crystal; symmetry; system; functional; remark; surface energy per unit area [J m⁻²]; experiment
ThCr2Si2-type ScCo2Si2(105) surface; -; NSP calculation; PBEsol; -; 2.16; -
KLaW2O8(101) surface; #82; -; r2SCAN; -; 0.71; -
Cu4AlS5(312) surface; #82; -; r2SCAN; -; 0.62; -
Tl2MgNiAl10F36(110) surface; #2; -; r2SCAN; -; 0.90; -
BeSiS3(001) surface; #21; -; r²SCAN+rVV10; may be polar; 0.92; -
TaC; P63/mmc; (10-10) surface; PBEsol; -; 2.73; TaC (phase not stated): mean surface energy = 1.29 J/m² (1373 K)
Li5Cd4SnSb3(101) surface; #111; -; r2SCAN; -; 0.48; -
BeAl2S4(111) surface; #227; -; r2SCAN; -; 0.61; -
(C2H6)(CH4)(HCl)2(PCl2F); #2; (210) surface; r²SCAN+rVV10; -; 0.09; -
KPOF5(001) surface; #2; -; r²SCAN+rVV10; -; 0.17; -
Hg2MoO4(10-2) surface; #7; -; r2SCAN; -; 0.30; -
HfTi2O6; P42/mnm; (211) surface; r2SCAN; -; 0.98; -
Na4Pd2O(107) surface; #139; -; r2SCAN; perhaps lowered by a distortion; 0.47; -
Hf5MoN6(131) surface; #12; -; r2SCAN; -; 1.53; -
ScPtIn; P-62m; (10-11) surface; r2SCAN; -; 1.30; -
Cs2Nb(O2)F5(100) surface; #42; -; r²SCAN+rVV10; -; 0.09; -